When the reaction MoO2Cl* → MoO2* + Cl* on Si-terminated Mo3Si(110) precovered with 8.9 O per nm² (1.35 nm² cell) is calculated with harmonic transition-state theory on optB88-vdW//rev-vdW-DF2 (remark: the same calculation in rev-vdW-DF2 missed its lab check on clean surfaces' barriers; the surface itself rearranges; the layer rearranges into a higher form than its reference, and a lower one may exist; the layer has a lower arrangement that the search missed), the log10 of the forward rate constant in s⁻¹ (200 °C) is 1.9, the log10 of the forward rate constant in s⁻¹ (300 °C) is 3.7 and the log10 of the forward rate constant in s⁻¹ (400 °C) is 5.0. When the reaction Sc(acac)3* → Sc(CH3C(O)CHC(CH2)O)(acac)2* + H* on Al/Sc-terminated Al3Sc(111) precovered with 10.3 Sc per nm² (2.03 nm² cell, acac: acetylacetonate) is calculated with harmonic transition-state theory on optB88-vdW//rev-vdW-DF2 (remark: the same calculation in rev-vdW-DF2 missed its lab check on clean surfaces' barriers; the surface itself rearranges; it may split as it lands; may be too fast, as any rise to the separated fragments isn't counted), the log10 of the forward rate constant in s⁻¹ (200 °C) is 7.4, the log10 of the forward rate constant in s⁻¹ (300 °C) is 8.4 and the log10 of the forward rate constant in s⁻¹ (400 °C) is 9.1. We ran harmonic transition-state theory on rev-vdW-DF2 on AlClI* dissociating to AlCl* + I* on Al/Cu-terminated η2-CuAl(001) (b < c < a) (remark: this method missed its lab check on barriers) and found that its log10 of the forward rate constant in s⁻¹ (200 °C) is 9.8, its log10 of the forward rate constant in s⁻¹ (300 °C) is 10.3, its log10 of the forward rate constant in s⁻¹ (400 °C) is 10.6 and its log10 of the backward rate constant in s⁻¹ (300 °C, per site at unit coverages) is 9.3. We ran harmonic transition-state theory on optB88-vdW//rev-vdW-DF2 on the reaction Ta((CH3)3CN)(HN(CH3)2)(N(CH3)2)N* → Ta((CH3)3CN)(N(CH3)2)N* + HN(CH3)2* on N-terminated ε-TaN(10-11) (remark: the same calculation in rev-vdW-DF2 missed its lab check on barriers) and found that its log10 of the forward rate constant in s⁻¹ (200 °C) is 7.0, its log10 of the forward rate constant in s⁻¹ (300 °C) is 8.5, its log10 of the forward rate constant in s⁻¹ (400 °C) is 9.6 and its log10 of the backward rate constant in s⁻¹ (300 °C, per site at unit coverages) is 0.3. When the reaction Al(EtCp)Cl2* → AlCl2* + (EtCp)* on Al-terminated Ni2Al3(10-11) is calculated with harmonic transition-state theory on r²SCAN+rVV10//rev-vdW-DF2 (remark: the same calculation in rev-vdW-DF2 missed its lab check on barriers), the log10 of the forward rate constant in s⁻¹ (200 °C) is 7.3, the log10 of the forward rate constant in s⁻¹ (300 °C) is 8.1, the log10 of the forward rate constant in s⁻¹ (400 °C) is 8.6, the log10 of the backward rate constant in s⁻¹ (300 °C, per site at unit coverages) is 6.8 and the log10 of the reaction probability per collision from the gas (300 °C) is 0.0. When formation of cyclo[C(CH3)CH2CH2CH2CH2]* and H* from cyclo[CH(CH3)CH2CH2CH2CH2]* on the Ir(100) facet is calculated with harmonic transition-state theory on r²SCAN+rVV10//rev-vdW-DF2 (remark: the same calculation in rev-vdW-DF2 missed its lab check on barriers), the log10 of the forward rate constant in s⁻¹ (200 °C) is 8.0, the log10 of the forward rate constant in s⁻¹ (300 °C) is 8.8, the log10 of the forward rate constant in s⁻¹ (400 °C) is 9.4, the log10 of the backward rate constant in s⁻¹ (300 °C, per site at unit coverages) is 4.6 and the log10 of the reaction probability per collision from the gas (300 °C) is 0.0. When CHC(O)CCHCHC* → CCHCHCCO* + CH* on Pt(111) is calculated with harmonic transition-state theory on rev-vdW-DF2 (remark: this method missed its lab check on barriers), the log10 of the forward rate constant in s⁻¹ (200 °C) is 4.3, the log10 of the forward rate constant in s⁻¹ (300 °C) is 5.9, the log10 of the forward rate constant in s⁻¹ (400 °C) is 7.1 and the log10 of the backward rate constant in s⁻¹ (300 °C, per site at unit coverages) is -1.3. We ran harmonic transition-state theory on rev-vdW-DF2 on the reaction O2* → 2 O* on Ru(0001) precovered with 5.9 CO per nm² (1.02 nm² cell) (remark: this method missed its lab check on clean surfaces' barriers; an adsorbed state may be short-lived; no saddle, as the path falls straight to the products) and found that its log10 of the forward rate constant in s⁻¹ (200 °C) is 12.0, its log10 of the forward rate constant in s⁻¹ (300 °C) is 12.1 and its log10 of the forward rate constant in s⁻¹ (400 °C) is 12.2. When the reaction Mo(N(CH3)2)4* → Mo(CH3NCH2)(N(CH3)2)3* + H* on Si-terminated tetragonal MoSi2(112) precovered with 6.1 Cl per nm² (lateral cell area: 1.65 nm²) is calculated with harmonic transition-state theory on RPBE//rev-vdW-DF2 (remark: the surface itself rearranges; includes a transfer of charge that depends on the cell, and is probably overstated; the layer rearranges into a higher form than its reference, and a lower one may exist; the search may have missed a lower arrangement of the layer; may include a further rebuilding of the surface; may be too fast, as any rise to the separated fragments isn't counted), the log10 of the forward rate constant in s⁻¹ (200 °C) is -39.2, the log10 of the forward rate constant in s⁻¹ (300 °C) is -31.0 and the log10 of the forward rate constant in s⁻¹ (400 °C) is -25.3. We ran harmonic transition-state theory on RPBE//rev-vdW-DF2 on metal–ligand bond scission on Rh(211) (Rh(cyclo[CCHCHCHCH])(cod)* → Rh(cod)* + cyclo[CCHCHCHCH]*) (cod: 1,5-cyclooctadiene) (remark: an adsorbate's ring lies on the surface, and has nearly left its metal; no saddle, and the path may rise further) and found that its log10 of the forward rate constant in s⁻¹ (200 °C) is 7.8, its log10 of the forward rate constant in s⁻¹ (300 °C) is 8.7 and its log10 of the forward rate constant in s⁻¹ (400 °C) is 9.4. We ran harmonic transition-state theory on optB88-vdW//rev-vdW-DF2 on the reaction Cu(hfac)(cod)* → Cu(hfac)* + cod* on Al-terminated θ-CuAl2(001) precovered with 21.9 Cu per nm² (1.83 nm² cell, cod: 1,5-cyclooctadiene, hfac: hexafluoroacetylacetonate) (remark: the same calculation in rev-vdW-DF2 missed its lab check on clean surfaces' barriers; the surface itself rearranges; the layer rearranges into a lower form than its reference; an adsorbed state may be short-lived; it may split as it lands; the barrier may be far too high, as the path may not begin at the reactant's lowest pose; counts from the reactant's rearranged layer; the top may be too high, as its layer is in a higher form than the reactant's; the layer is metastable; only an estimate, as no saddle converged; may be too fast, as any rise to the separated fragments isn't counted) and found that its log10 of the forward rate constant in s⁻¹ (200 °C) is 7.4, its log10 of the forward rate constant in s⁻¹ (300 °C) is 8.3 and its log10 of the forward rate constant in s⁻¹ (400 °C) is 8.9. We ran harmonic transition-state theory on RPBE//rev-vdW-DF2 on the reaction Ti(N(CH3)2)2Cl* → Ti(N(CH3)2)2* + Cl* on Si/Ti-terminated C54-TiSi2(131) (axes a < b < c) (remark: the barrier may be too low, as DFT didn't follow the whole path) and found that its log10 of the forward rate constant in s⁻¹ (200 °C) is 6.0, its log10 of the forward rate constant in s⁻¹ (300 °C) is 7.4, its log10 of the forward rate constant in s⁻¹ (400 °C) is 8.3 and its log10 of the backward rate constant in s⁻¹ (300 °C, per site at unit coverages) is 6.0. We ran harmonic transition-state theory on RPBE//rev-vdW-DF2 on the reaction Hf(CH3O)(MeCp)2(NH2)* → Hf(CH3O)(MeCp)2(NH)* + H* on Hf/N-terminated HfN(100) and found that its log10 of the forward rate constant in s⁻¹ (200 °C) is -0.1, its log10 of the forward rate constant in s⁻¹ (300 °C) is 2.2, its log10 of the forward rate constant in s⁻¹ (400 °C) is 3.8 and its log10 of the backward rate constant in s⁻¹ (300 °C, per site at unit coverages) is -0.3. When the reaction Hf(CH3O)* → Hf* + CH3O* on Si-terminated HfSi(210) (axes b < c < a) is calculated with harmonic transition-state theory on rev-vdW-DF2 (remark: this method missed its lab check on barriers; the saddle has no imaginary mode on a rigid slab), the log10 of the forward rate constant in s⁻¹ (200 °C) is -2.9, the log10 of the forward rate constant in s⁻¹ (300 °C) is -0.1, the log10 of the forward rate constant in s⁻¹ (400 °C) is 1.8 and the log10 of the backward rate constant in s⁻¹ (300 °C, per site at unit coverages) is 7.7. We ran harmonic transition-state theory on RPBE//rev-vdW-DF2 on CH3C(CH2)NCHCHNC(CH3)CH3* → CH3C(CH3)NCHCHN* + CH3CCH2* on Al-terminated NiAl(100) (remark: the barrier may be too low, as DFT didn't follow the whole path) and found that its log10 of the forward rate constant in s⁻¹ (200 °C) is 6.8, its log10 of the forward rate constant in s⁻¹ (300 °C) is 8.0, its log10 of the forward rate constant in s⁻¹ (400 °C) is 8.9 and its log10 of the backward rate constant in s⁻¹ (300 °C, per site at unit coverages) is 4.1. We ran harmonic transition-state theory on r²SCAN+rVV10//rev-vdW-DF2 on the reaction SiBrI* → SiI* + Br* on Si-terminated Mo5Si3(110) (remark: the same calculation in rev-vdW-DF2 missed its lab check on barriers) and found that its log10 of the forward rate constant in s⁻¹ (200 °C) is 5.7, its log10 of the forward rate constant in s⁻¹ (300 °C) is 6.9, its log10 of the forward rate constant in s⁻¹ (400 °C) is 7.8 and its log10 of the backward rate constant in s⁻¹ (300 °C, per site at unit coverages) is 2.3. We ran harmonic transition-state theory on rev-vdW-DF2 on the surface reaction MoO2Br2(ads) + Si(ads) → MoO2Br(ads) + SiBr(ads) on Mo(321) bearing 5.4 preadsorbed Si per nm² (lateral cell area: 1.11 nm²) (remark: this method missed its lab check on clean surfaces' barriers; it may split as it lands; may be too fast, as any rise to the separated fragments isn't counted) and found that its log10 of the forward rate constant in s⁻¹ (200 °C, per site at unit coverages) is 5.4, its log10 of the forward rate constant in s⁻¹ (300 °C, per site at unit coverages) is 6.7 and its log10 of the forward rate constant in s⁻¹ (400 °C, per site at unit coverages) is 7.7. When TiCl3(ads) → TiCl2(ads) + Cl(ads) on Ti5Si3(0001) with mixed Si/Ti termination is calculated with harmonic transition-state theory on optB88-vdW//rev-vdW-DF2 (remark: the same calculation in rev-vdW-DF2 missed its lab check on barriers; the program warned about an electronic state), the log10 of the forward rate constant in s⁻¹ (200 °C) is 8.7, the log10 of the forward rate constant in s⁻¹ (300 °C) is 9.4, the log10 of the forward rate constant in s⁻¹ (400 °C) is 9.9 and the log10 of the backward rate constant in s⁻¹ (300 °C, per site at unit coverages) is 5.2. When the surface step Co(CH2CHCH2)(CO)3* + H* → Co(CO)3* + CH3CHCH2* on the Si-terminated CoSi2(111) surface carrying 8.1 preadsorbed H per nm² (lateral cell area: 1.49 nm²) is calculated with harmonic transition-state theory on r²SCAN+rVV10//rev-vdW-DF2 (remark: the same calculation in rev-vdW-DF2 missed its lab check on clean surfaces' barriers; the layer has a lower arrangement that the search missed; the barrier may be far too high, as the path may not begin at the reactant's lowest pose; only an estimate, as no saddle converged; may be too fast, as any rise to the separated fragments isn't counted), the log10 of the forward rate constant in s⁻¹ (200 °C, per site at unit coverages) is -4.4, the log10 of the forward rate constant in s⁻¹ (300 °C, per site at unit coverages) is -1.3 and the log10 of the forward rate constant in s⁻¹ (400 °C, per site at unit coverages) is 0.9. We ran harmonic transition-state theory on rev-vdW-DF2 on the reaction Ni(acac)2* → Ni(CH3C(O)CHC(CH2)O)(acac)* + H* on Ni/Si-terminated NiSi(111) precovered with 1.3 acac per nm² (1.54 nm² cell, acac: acetylacetonate) (remark: this method missed its lab check on clean surfaces' barriers; may be too fast, as any rise to the separated fragments isn't counted) and found that its log10 of the forward rate constant in s⁻¹ (200 °C) is 1.8, its log10 of the forward rate constant in s⁻¹ (300 °C) is 3.7, its log10 of the forward rate constant in s⁻¹ (400 °C) is 5.0 and its log10 of the reaction probability per collision from the gas (300 °C, if the layer doesn't block it) is -1.6. We ran harmonic transition-state theory on rev-vdW-DF2 on the reaction TaF5* → TaF4* + F* on Al-terminated Al3Ta(110) precovered with 3.6 CH3CH(CH2)CH3 per nm² (1.4 nm² cell) (remark: this method missed its lab check on clean surfaces' barriers; the layer rearranges into a higher form than its reference, and a lower one may exist; an adsorbed state may be short-lived; may be too fast, as any rise to the separated fragments isn't counted) and found that its log10 of the forward rate constant in s⁻¹ (200 °C) is 11.8, its log10 of the forward rate constant in s⁻¹ (300 °C) is 12.0 and its log10 of the forward rate constant in s⁻¹ (400 °C) is 12.1. When Co(CO)3(NO)* → Co(CO)3* + NO* on the Co/Si-terminated CoSi(100) surface with 20.5 preadsorbed Co atoms/nm² (lateral cell area: 1.17 nm²) is calculated with harmonic transition-state theory on optB88-vdW//rev-vdW-DF2 (remark: the same calculation in rev-vdW-DF2 missed its lab check on clean surfaces' barriers; an adsorbed state may be short-lived; it may split as it lands; may be too fast, as any rise to the separated fragments isn't counted), the log10 of the forward rate constant in s⁻¹ (200 °C) is 11.5, the log10 of the forward rate constant in s⁻¹ (300 °C) is 11.9 and the log10 of the forward rate constant in s⁻¹ (400 °C) is 12.2. We ran harmonic transition-state theory on rev-vdW-DF2 on RuO2(ads) → RuO(ads) + O(ads) on RuAl(110) with mixed Al/Ru termination (remark: this method missed its lab check on barriers) and found that its log10 of the forward rate constant in s⁻¹ (200 °C) is 9.8, its log10 of the forward rate constant in s⁻¹ (300 °C) is 10.4, its log10 of the forward rate constant in s⁻¹ (400 °C) is 10.8, its log10 of the backward rate constant in s⁻¹ (300 °C, per site at unit coverages) is 7.6 and its log10 of the reaction probability per collision from the gas (300 °C) is 0.0. We ran harmonic transition-state theory on rev-vdW-DF2 on the reaction W(CH3C(CH2)(CH3)N)((CH3)3CN)(N(CH3)2)2* → W((CH3)3CN)(N(CH3)2)2* + CH3C(CH2)(CH3)N* on W(110) (remark: this method missed its lab check on barriers; the barrier may be far too high, as the top wasn't joined to the reactant; no saddle, as the path falls straight to the products) and found that its log10 of the forward rate constant in s⁻¹ (200 °C) is 6.0, its log10 of the forward rate constant in s⁻¹ (300 °C) is 7.3, its log10 of the forward rate constant in s⁻¹ (400 °C) is 8.2 and its log10 of the backward rate constant in s⁻¹ (300 °C, per site at unit coverages) is -5.5. We ran harmonic transition-state theory on rev-vdW-DF2 on the reaction AlBr* → Al* + Br* on Al-terminated D023-ZrAl3(110) (remark: this method missed its lab check on barriers) and found that its log10 of the forward rate constant in s⁻¹ (200 °C) is 10.0, its log10 of the forward rate constant in s⁻¹ (300 °C) is 10.4, its log10 of the forward rate constant in s⁻¹ (400 °C) is 10.7, its log10 of the backward rate constant in s⁻¹ (300 °C, per site at unit coverages) is 7.0 and its log10 of the reaction probability per collision from the gas (300 °C) is 0.0.